[rev-vdW-DF2] SiClF adsorbed on Si-terminated CoSi2(111): minimum adsorbate–surface Si–Co distance = 2.20 Å, minimum Si(ads)-Si(surf) bond distance = 2.38 Å, d(F–Si) in the adsorbate = 1.61 Å, d(Si–Cl) in the adsorbate = 2.07 Å
[rev-vdW-DF2] adsorbed SiCl on Co/Si-terminated CoSi(100): minimum adsorbate–surface Si–Co distance = 2.35 Å, minimum Si(ads)-Si(surf) bond distance = 2.52 Å, minimum adsorbate–surface Cl–Co distance = 2.31 Å, d(Si–Cl) in the adsorbate = 2.45 Å